- CuHfF2 [P2/c]: r²SCAN formation energy -2.49 eV/atom
- Fe5Co2Al7 [Cmmm]: r²SCAN formation energy -0.29 eV/atom
- CoSnF7 [C2221]: r²SCAN+U+rVV10 formation energy -2.39 eV/atom
- NaMoRe2O6 [P-1]: r²SCAN formation energy -1.79 eV/atom
- Cr2IrSe5 [Cm]: r²SCAN+rVV10 formation energy -0.61 eV/atom
- CaTiNb2N5 [P21/m]: r²SCAN formation energy -1.39 eV/atom
- AuTaWTe5 [P21/m]: r²SCAN+rVV10 formation energy -0.17 eV/atom
- MgS [P42/mnm]: r²SCAN formation energy -1.63 eV/atom; vs measured: MgS (Fm-3m): formation enthalpy -346 kJ/mol (298.15 K)